crystal	system	theory	remark	Co-Co bond length (min) [angstrom]	max. Co-Co bond distance [angstrom]	interatomic distance of the Co-Cl bond (substrate to adsorbate) [angstrom]
bare Co(0001) surface	surface Co atom (bonded to 9 Co, and to Cl of the adsorbate; 0.1 Å above the adsorbate-free surface's top heavy atom; one of 2 alike) beside the adsorbed product of the step BCl3 → BCl2* + Cl*, adsorbate coverage of 1.19 per nm²	r2SCAN+rVV10	the product may have lower forms	2.42	2.53	2.32